crystal & symmetry & theory & remark & E$_f$ [eV per atom] \\
\hline
Ta3NbAsN3 & Cm & hybrid DFT (HSE06) & doubtful: it includes the strain energy of another functional's geometry & -0.8 \\
Sb$_2$S$_2$Se & R$\bar{3}$m, #166 & PET-OMat-S+D3(BJ) (machine-learned potential) & - & -0.3 \\
MgPtZn & Pm, #6 & DFT (r2SCAN) & - & -0.6 \\
Cs$_2$SiCl$_6$ & Fm$\bar{3}$m, #225 & DFT (r2SCAN) & - & -1.8 \\
Hf$_3$NbC$_4$ & Cmmm, #65 & MACE-MPA-0 (machine-learned potential) & - & -0.9 \\
CaMgRh$_2$Ge$_2$ & P$\bar{3}$m1, #164 & r2SCAN+SOC & - & -0.7 \\
RuPt2CuAl2 & P-4m2 & DFT-LDA & doubtful: it includes the strain energy of another functional's geometry & -0.2 \\
AuGaSn & F$\bar{4}$3m, #216 & WC & - & -0.1 \\